Calculations on substitutional Au on the Hf site in m-hafnium oxide (charge +1, atom: Au with 6 O at 1.97 to 2.11 Å, part of the defect) with PBEsol ΔSCF on r2SCAN geometries (remark: such values missed their lab check, which had only other elements; the frozen core may make Au's shifts too large; less sure, as charge may have moved towards the hole) yield a core-level Au 4f binding-energy shift (relative to Au on Hf's site at charge -3) of 4.54 eV.
Calculations on Au at an interstitial site in diamond cubic silicon (Fd3̄m, No. 227) (charge +1, atom: Au with 6 Si at 2.45 to 2.46 Å, part of the defect) with HSE06 ΔSCF on r2SCAN geometries (remark: such values missed their lab check, which had only other elements; the reference defect: the ground state's spin is unsure; one k-point can split like atoms by about 0.3 eV; the frozen core may make Au's shifts too large) yield a core-level Au 4f binding-energy shift (relative to Au on Si's site at charge -1) of 1.52 eV.